At the r²SCAN level, Pt3ZnPbSb [#8] shows an E_form of -0.41 eV atom⁻¹.
At the PET-OMat-S (machine-learned potential) level, Pb3Ge3S2Se4 [P-3m1] (remark: without LO-TO splitting) shows a highest-frequency Γ mode without LO–TO splitting of 226 1/cm.
At the HSE06 level, SrCu2O3 [#65] shows a density of electronic states g(E) within roughly 0.2 eV on either side of the Fermi level of 0.192 states/eV per atom.
According to r2SCAN+D4, C8H6Se2 [P21/c] (on the lattice of C8H6S2) has a calculated band gap of 2.41 eV.
At the LDA level, Ta2SnSe4 [Imm2] (+3.6% biaxial strain in the (100) plane) shows a density of electronic states g(E) within roughly 0.2 eV on either side of the Fermi level of 0.397 states/eV per atom.
According to MACE-MPA-0 (machine-learned potential), YAlTa2O8 [#82] has a lowest zone-centre optic mode frequency (negative when imaginary) of 69.26 1/cm.
At the r²SCAN level, BaMoO4 (barium molybdate) [#88] (at a pressure of 16 GPa) shows a mean atomic volume of 14.1 A^3/atom.
At the GGA-PBEsol level, TiRuSi [#189] shows an E_form of -0.87 eV atom⁻¹.